Simulation summary

Q: What does the study of a defect (r2SCAN+rVV10, against HSE06's band edges, with one trapped carrier's self-interaction removed) give for nitrogen incorporated on the oxygen sublattice in TiPbO3 in R-3?
A: The ΔH_f of the defect at E_F = E_VBM + E_g/2 in its most favorable growth limit is 2.43 eV.

Task: estimate the the study of a defect (r2SCAN, against HSE06's band edges) result for hydrogen at an interstitial site in VBi3O7 in P-1.
Answer: ΔH_f of the defect at E_F = E_VBM + E_g/2 in its most favorable growth limit 0.19 eV

Q: What does the study of a defect (r2SCAN, against HSE06's band edges) give for hydrogen at an interstitial site in CaPo in Fm-3m?
A: The ΔH_f of the defect at E_F = E_VBM + E_g/2 in its most favorable growth limit is 1.98 eV.

Task: estimate the the study of a defect (r2SCAN+rVV10, against HSE06's band edges) result for interstitial H in CdZn2BeTe4 in I-4.
Answer: ΔH_f of the defect at E_F = E_VBM + E_g/2 in its most favorable growth limit 1.70 eV